{"compound": "HfZrTa2Sn2", "space_group": "I4mm", "method": "r2SCAN", "interband ε2 (0.5 eV)": 44, "interband ε2 (0.75 eV)": 40, "interband ε2 (1 eV)": 32, "interband ε2 (1.25 eV)": 26, "interband ε2 (1.5 eV)": 24, "interband ε2 (2 eV)": 20}
{"compound": "PtSnBi3", "space_group": "C2/m", "method": "r2SCAN+rVV10", "resistivity times mean free path along worst axis [×10⁻¹⁶ Ω m²]": 33.6}
{"compound": "Y2Au4Ga5", "space_group": "Fmmm", "method": "r2SCAN", "electrons per atom (filled shells, Y 4d)": 2.1, "band centre from the Fermi level (filled shells, Y 4d) [eV]": -2.90, "electrons per atom (filled shells, Au 5d)": 9.6, "band centre from the Fermi level (filled shells, Au 5d) [eV]": -5.46, "electrons per atom (filled shells, Ga 4s)": 1.1, "band centre from the Fermi level (filled shells, Ga 4s) [eV]": -7.16}
{"compound": "Ba2PdSn6", "space_group": "P-3m1", "method": "r2SCAN", "resistivity times mean free path along worst axis [×10⁻¹⁶ Ω m²]": 34.2}
{"compound": "Mg2ScO2(BO3)", "space_group": "Pbam", "method": "r2SCAN", "mean electron effective mass [electron masses]": 1.80}
{"compound": "Sr3Pt2Sn4", "space_group": "C2/m", "method": "r2SCAN", "resistivity times mean free path along worst axis [×10⁻¹⁶ Ω m²]": 64.4}
{"compound": "Y2NiRu3", "space_group": "R-3m", "method": "r2SCAN", "bulk modulus [GPa]": 166}
{"compound": "KPdPuSe3", "space_group": "Cmcm", "method": "r2SCAN+rVV10", "net magnetic moment [μB per atom]": 0.0}